{"compound": "Nb10Mo", "space_group": "C2/m", "system": "(001) surface, 12.3 Å film", "method": "HSE06 hybrid DFT", "calculated band gap [eV]": 0.0}
{"compound": "Ca3In4Ge2 (calcium indium germanide)", "space_group": "P31m", "system": "neutral indium vacancy (V_{In}) (9-fold site), periodic cell with 27 atoms", "method": "DFT (PBEsol)", "density of states within about 0.4 eV of the Fermi level [states/eV per atom]": 0.355}